Simulation summary

| Formula | Space group | Functional | Phonon-corrected volume V at 300 K from the r2SCAN meta-GGA [Å³ per atom] |
|---|---|---|---|
| TiAuGa₂ | P4/mmm | r2SCAN, at 300 K with vibrations | 16.11 |